Simulation summary

When TaSbS5 (space group P2/m) is calculated with PBE (remark: doubtful: it includes the strain energy of another functional's geometry), the ΔEf is -0.16 eV per atom.

Experiment gives AuCd (phase not stated) a formation enthalpy of -9.28 kcal/mol (298.15 K). We ran PBEsol on B19 AuCd (space group Pmma) and found that its ΔEf is -0.18 eV per atom.

We ran PBE on VNbC2 (space group P-6m2) and found that its ΔEf is -0.41 eV per atom.

When HfMoAs2O2 (space group C2/m) is calculated with TPSS (remark: doubtful: it includes the strain energy of another functional's geometry), the ΔEf is -1.37 eV per atom.